Formula  Symmetry  System  Functional  Remark  Result  experiment
Au2Cu2InSn  I4mm  -  DFT (PBEsol)  -  lattice constant a 3.993 Å; lattice constant c 13.24 Å; theoretical density 11.87 g/cc; mean nearest-neighbour distance 2.680 Å; min. internuclear distance 2.641 Å  -
In2GaSbAs2 (11-20)  P3m1  8.8 Å film  PBE+D3(BJ)  -  E_vac − E_CBM 3.98 eV  -
arsenic trisulfide  C2/m  Sn on the As site (3-fold site), 12.5% Sn  rVV10  -  calculated widest DOS gap near the Fermi level E_F 0.710 eV; calculated occupied-unoccupied gap 0.000 eV  undoped As2S3 (phase not stated): band gap = 2.6 eV
ordered Si0.5Ge0.5O2  P6_3mc  -  DFT (PBEsol)  doubtful: the cell and its end members may not have kept one structure  mixing energy relative to SiO2 and GeO2 in the P63/mmc structure 3.815 meV atom⁻¹  -